{"formula": "Ba3Al3N5", "sg": "C2/c", "xc": "r2SCAN", "net spin moment [μB/atom]": 0.00}
{"formula": "tetragonal lutetium copper oxide (Lu2CuO4)", "sg": "I4/mmm", "xc": "r2SCAN+U", "net spin moment [μB/atom]": 0.00}